Simulation summary

Sc2Co [I4/mmm] by DFT-r2SCAN => wavelength (dip in reflectance) 420 nm, reflectance (dip in reflectance) 42 %